DFT results

crystal  symmetry  system  functional  remark  result
ordered Sc0.5Al0.5N  R-3m  +2% uniaxial strain along [11-20]  DFT (r2SCAN)  -  harmonic mean of the directional hole effective masses 0.484 m_e; strain energy 4.869 meV/atom; uniaxial stress (+ tensile, − compressive) 7.679 GPa
Pt3Cs2S2Se2  Fmm2  -2% biaxial strain in the (001) plane  DFT (PBE)  doubtful  harmonic mean of the directional hole effective masses 2.435 m_e